Ti₂CN (No. 166), +2.25% equibiaxial strain in (0001)
functional: DFT (LDA)
density of states N(E) averaged over approximately E_F ± 0.2 eV: 0.319 states/eV per atom
mean Fermi velocity ⟨v_F⟩: 6.004 10⁵ m/s
strain energy E_s: 17.92 meV/atom
average of the two in-plane principal stresses (tension taken as positive): 13.36 GPa